Computed values

| formula | symmetry | case | theory | result |
|---|---|---|---|---|
| YZr2N3 | Immm | - | r²SCAN | smallest principal value of the phonon-limited resistivity tensor at 300 K 16.53 μΩ-cm |
| Sc3MnNi8 | R3m | - | PBEsol | smallest principal value of the phonon-limited resistivity tensor at 300 K 30.97 μΩ-cm |
| MgTi4N5 | I4/m | - | PBEsol | smallest principal value of the phonon-limited resistivity tensor at 300 K 13.92 μΩ-cm; ρ_max/ρ_min over crystal directions 1.96; Ziman resistivity ρe-ph at T = 77 K 1.12 μΩ-cm; phonon-limited temperature coefficient of resistivity α (300 K) 0.470 % per K; electron momentum relaxation time at 300 K (Drude model) 9.0 fs; PBEsol plasma energy 5.12 eV |
| Mn3Ga2Al | P4/mmm | - | PBEsol | smallest principal value of the phonon-limited resistivity tensor at 300 K 16.58 μΩ-cm; unsigned mean current spin polarisation with phonon scattering alone 0.00 %; highest spin polarisation of the phonon-limited conductivity along any direction 0.00 % |
| Ti3GaN | Cmcm | - | r²SCAN | smallest principal value of the phonon-limited resistivity tensor at 300 K 15.63 μΩ-cm |
| Hf5N4 | P-3m1 | - | r²SCAN | smallest principal value of the phonon-limited resistivity tensor at 300 K 26.86 μΩ-cm |
| Zr2Ta2C3 | R-3m | - | r²SCAN | smallest principal value of the phonon-limited resistivity tensor at 300 K 18.49 μΩ-cm; ρ_max/ρ_min over crystal directions 1.09; electrical resistivity due to phonon scattering at 77 K, calculated with Ziman's formula and the r2SCAN functional 1.66 μΩ-cm; phonon-limited temperature coefficient of resistivity α (r2SCAN, 300 K) 0.478 % per K; Drude mean free time of electrons at 300 K from the r2SCAN functional 16.3 fs; Drude plasma frequency calculated with r2SCAN 3.97 eV |
| FeCo3Al2 | P-3m1 | - | PBEsol | smallest principal value of the phonon-limited resistivity tensor at 300 K 12.09 μΩ-cm; average current spin polarisation with electron–phonon scattering alone 100 %; unsigned mean current spin polarisation with phonon scattering alone 100 %; highest spin polarisation of the phonon-limited conductivity along any direction 100 % |
| NiOsO4 | Cmmm | - | PBEsol | smallest principal value of the phonon-limited resistivity tensor at 300 K 30.71 μΩ-cm; average current spin polarisation with electron–phonon scattering alone -7 %; unsigned mean current spin polarisation with phonon scattering alone 7 %; highest spin polarisation of the phonon-limited conductivity along any direction 65 % |
| Mg5VRh6 | Cmmm | - | r²SCAN | smallest principal value of the phonon-limited resistivity tensor at 300 K 9.66 μΩ-cm |
| HfIrCu | Pnma | - | r²SCAN | smallest principal value of the phonon-limited resistivity tensor at 300 K 20.91 μΩ-cm; ρ_max/ρ_min over crystal directions 2.48; electrical resistivity due to phonon scattering at 77 K, calculated with Ziman's formula and the r2SCAN functional 6.39 μΩ-cm; phonon-limited temperature coefficient of resistivity α (r2SCAN, 300 K) 0.345 % per K; Drude mean free time of electrons at 300 K from the r2SCAN functional 8.6 fs; Drude plasma frequency calculated with r2SCAN 4.29 eV |
| Fe2Pt3Al | P4/mmm | - | PBEsol | smallest principal value of the phonon-limited resistivity tensor at 300 K 6.09 μΩ-cm; average current spin polarisation with electron–phonon scattering alone 83 %; unsigned mean current spin polarisation with phonon scattering alone 83 %; highest spin polarisation of the phonon-limited conductivity along any direction 83 % |
| Ti6O | P-31m | - | r²SCAN | smallest principal value of the phonon-limited resistivity tensor at 300 K 42.33 μΩ-cm |
| Zr4RhSi | Cmmm | spin-orbit: if heavy | r²SCAN | smallest principal value of the phonon-limited resistivity tensor at 300 K 102.77 μΩ-cm; ρ_max/ρ_min over crystal directions 3.71; r2SCAN Ziman electron-phonon resistivity at 77 K, SOC-corrected where applicable 36.56 μΩ-cm; d ln ρe-ph/dT at T = 300 K (r2SCAN, SOC-corrected where applicable) 0.347 % per K; τ_Drude (300 K, r2SCAN, SOC-corrected where applicable) 4.5 fs; plasma frequency ωp (r²SCAN, with any spin-orbit correction) 2.45 eV |
| Sc3As2Se | Immm | - | r²SCAN | smallest principal value of the phonon-limited resistivity tensor at 300 K 16.40 μΩ-cm |
| Ti3GeC | Cmcm | - | r²SCAN | smallest principal value of the phonon-limited resistivity tensor at 300 K 16.77 μΩ-cm |
| CaGaGe | P63/mmc | - | PBEsol | smallest principal value of the phonon-limited resistivity tensor at 300 K 57.37 μΩ-cm; ρ_max/ρ_min over crystal directions 1.25; Ziman resistivity ρe-ph at T = 77 K 10.93 μΩ-cm; phonon-limited temperature coefficient of resistivity α (300 K) 0.355 % per K; electron momentum relaxation time at 300 K (Drude model) 14.3 fs; PBEsol plasma energy 2.36 eV |
| Nb2VB6 | P6/mmm | - | PBEsol | smallest principal value of the phonon-limited resistivity tensor at 300 K 9.44 μΩ-cm; ρ_max/ρ_min over crystal directions 1.35; Ziman resistivity ρe-ph at T = 77 K 0.68 μΩ-cm; phonon-limited temperature coefficient of resistivity α (300 K) 0.462 % per K; electron momentum relaxation time at 300 K (Drude model) 10.9 fs; PBEsol plasma energy 6.60 eV |
| Zr3AlC | Cmcm | - | r²SCAN | smallest principal value of the phonon-limited resistivity tensor at 300 K 21.15 μΩ-cm |
| NbSi | Cmcm | - | r²SCAN | smallest principal value of the phonon-limited resistivity tensor at 300 K 24.48 μΩ-cm |
| Ta5N6 | P63/mcm | - | r²SCAN | smallest principal value of the phonon-limited resistivity tensor at 300 K 112.57 μΩ-cm |
| Hf2GaSi | P21/m | - | r²SCAN | smallest principal value of the phonon-limited resistivity tensor at 300 K 11.38 μΩ-cm |
| Ge5Se6 | C2/m | - | PBEsol | smallest principal value of the phonon-limited resistivity tensor at 300 K 99.18 μΩ-cm; ρ_max/ρ_min over crystal directions 1.13; Ziman resistivity ρe-ph at T = 77 K 21.02 μΩ-cm; phonon-limited temperature coefficient of resistivity α (300 K) 0.346 % per K; electron momentum relaxation time at 300 K (Drude model) 4.9 fs; PBEsol plasma energy 3.09 eV |
| Y2Ni3Sn5 | Cmc21 | - | r²SCAN | smallest principal value of the phonon-limited resistivity tensor at 300 K 59.06 μΩ-cm |
| Nb13Pd3 | Amm2 | - | r²SCAN | smallest principal value of the phonon-limited resistivity tensor at 300 K 37.95 μΩ-cm |
| Zr4BN3 | Pm-3m | - | PBEsol | smallest principal value of the phonon-limited resistivity tensor at 300 K 20.53 μΩ-cm; ρ_max/ρ_min over crystal directions 1.00; Ziman resistivity ρe-ph at T = 77 K 1.69 μΩ-cm; phonon-limited temperature coefficient of resistivity α (300 K) 0.451 % per K; electron momentum relaxation time at 300 K (Drude model) 8.5 fs; PBEsol plasma energy 5.30 eV |
| La2Y2Rh3 | C2/m | spin-orbit: if heavy | r²SCAN | smallest principal value of the phonon-limited resistivity tensor at 300 K 42.34 μΩ-cm; ρ_max/ρ_min over crystal directions 1.68; r2SCAN Ziman electron-phonon resistivity at 77 K, SOC-corrected where applicable 12.58 μΩ-cm; d ln ρe-ph/dT at T = 300 K (r2SCAN, SOC-corrected where applicable) 0.341 % per K; τ_Drude (300 K, r2SCAN, SOC-corrected where applicable) 8.6 fs; plasma frequency ωp (r²SCAN, with any spin-orbit correction) 3.17 eV |
| CaZrAs2 | R-3m | - | PBEsol | smallest principal value of the phonon-limited resistivity tensor at 300 K 27.24 μΩ-cm; ρ_max/ρ_min over crystal directions 1.34; Ziman resistivity ρe-ph at T = 77 K 4.04 μΩ-cm; phonon-limited temperature coefficient of resistivity α (300 K) 0.369 % per K; electron momentum relaxation time at 300 K (Drude model) 20.6 fs; PBEsol plasma energy 2.83 eV |
| α-ThSi2-type LaSi2 | I41/amd | - | PBEsol | smallest principal value of the phonon-limited resistivity tensor at 300 K 19.27 μΩ-cm; ρ_max/ρ_min over crystal directions 1.07; Ziman resistivity ρe-ph at T = 77 K 2.60 μΩ-cm; phonon-limited temperature coefficient of resistivity α (300 K) 0.385 % per K; electron momentum relaxation time at 300 K (Drude model) 8.6 fs; PBEsol plasma energy 5.32 eV |
| Sc3ZrO | R3m | spin-orbit: if heavy | r²SCAN | smallest principal value of the phonon-limited resistivity tensor at 300 K 100.77 μΩ-cm; ρ_max/ρ_min over crystal directions 2.94; r2SCAN Ziman electron-phonon resistivity at 77 K, SOC-corrected where applicable 17.83 μΩ-cm; d ln ρe-ph/dT at T = 300 K (r2SCAN, SOC-corrected where applicable) 0.373 % per K; τ_Drude (300 K, r2SCAN, SOC-corrected where applicable) 7.9 fs; plasma frequency ωp (r²SCAN, with any spin-orbit correction) 2.18 eV |
| Ca2PdGe3 | P6/mmm | - | PBEsol | smallest principal value of the phonon-limited resistivity tensor at 300 K 26.61 μΩ-cm; ρ_max/ρ_min over crystal directions 1.39; Ziman resistivity ρe-ph at T = 77 K 6.09 μΩ-cm; phonon-limited temperature coefficient of resistivity α (300 K) 0.353 % per K; electron momentum relaxation time at 300 K (Drude model) 13.3 fs; PBEsol plasma energy 3.35 eV |
| YZr3N4 | Pm-3m | - | PBEsol | smallest principal value of the phonon-limited resistivity tensor at 300 K 13.26 μΩ-cm; ρ_max/ρ_min over crystal directions 1.00; Ziman resistivity ρe-ph at T = 77 K 1.05 μΩ-cm; phonon-limited temperature coefficient of resistivity α (300 K) 0.440 % per K; electron momentum relaxation time at 300 K (Drude model) 6.7 fs; PBEsol plasma energy 7.45 eV |